DFT results

Calculations on MnFeIr₂Co₂Ga₂ (P4̄m2) with DFT-PBEsol yield a formation energy per atom of -0.26 eV per atom.